First-principles data

PBE+D3(BJ) gives a sheet of PbFCl-type FISr (N = 2 layers) a mean NN distance of 2.810 Å, a thickness between the outermost atoms of 14.95 Å and an average spacing between neighboring layers of 8.910 Å.

vdW-DF-cx gives a sheet of ZrTiTe4 in P2/m (1 layer) an electron work function of 4.9 eV.

PBE+D3(BJ) predicts that a sheet of monoclinic Hf<sub>4</sub>S<sub>10</sub>Zr in C2/m, No. 12 (N = 2 layers) has an ionisation energy of 6.3 eV.

GLLB-SC gives tetragonal AsB<sub>8</sub>P<sub>3</sub>Sb<sub>4</sub> in I-4m2, No. 119 a computed band gap E<sub>g</sub> of 1.0 eV.